Calculated properties

According to r²SCAN+rVV10, an inhibitor layer of tris(dimethylamino)(methyl)silane (bound by SiMe(NMe2)3 + H* → SiC5H15N2* + C2H7N) on amorphous HfO<sub>2</sub> surface with an OH density of 6.7 nm⁻² (slab cell with a surface area of 1.19 nm²) (remark: this method missed its lab check on layers' densities and losses; one patch of a glass that a learned potential made; this layer may not form) has a reaction energy per added molecule from 0 to 0.8 per nm² of -1.47 eV, a reaction energy per added molecule from 0.8 to 1.7 per nm² of -1.45 eV and a reaction energy per added molecule from 1.7 to 2.5 per nm² of -0.50 eV.